Computed values

Formula  Case  Method  Remark  Relative energy of the separated products (separated reactants = 0) [eV]  E(adsorbed products) − E(separated reactants) [eV]  Energy required to desorb both gaseous products [eV]
amorphous SiO₂ with 1.4 × 10¹⁴ free OH groups/cm²  etch step (*O)3Si(OH) + HF(g) + HF(g) → (*O)3SiF + HF(g) + H2O(g) (HF replacing OH, with a second HF as the proton's relay), at the Si that starts bonded to O at 1.62, O at 1.64, O at 1.64 and O at 1.66 Å, whose 1.62 Å bond breaks, 1.45 nm² cell  rev-vdW-DF2//r2SCAN+rVV10  not checked against measurements; one patch of a glass that a learned potential made; one site of one small amorphous model; other bonds change too; the surface is metastable, as it has a lower form  -0.38  -1.11  0.73